With band alignment in G0W0 (on r2SCAN's bands), we obtain for the (100) face of PbAuO₂ (lead gold oxide) (space group P1̄, no. 2) (remark: about 0.4 eV less on a face of like energy) a G0W0 electron injection barrier from Si at the most stable facet of 0.39 eV.
Calculations on the (100) face of SrCaPb intermetallic (space group Pnma, no. 62) with band alignment in G0W0 (on r2SCAN's bands) (remark: about 0.8 eV less on a face of like energy) yield a G0W0 electron injection barrier from Si at the most stable facet of 2.61 eV.